compound  space group  functional  remark  result
Hf2Ir2Sn  #127  DFT (r2SCAN)  -  field gradient Vzz (Hf) 27.0 ×10²¹ V/m²; field gradient's asymmetry (Hf) 0.40; quadrupole coupling size (Hf) 2204 MHz; highest NQR line (Hf) 464 MHz; field gradient Vzz (Sn) 4.85 ×10²¹ V/m²; field gradient's asymmetry (Sn) 0.00
Sr7Ru4O19  #12  DFT (r2SCAN)  -  bulk modulus 108 GPa
PrNdCl6  #174  r2SCAN+rVV10  4f levels left out  theoretical band gap 4.80 eV
Y6SiAs2S3  #12  DFT (r2SCAN)  -  formation energy -1.93 eV/atom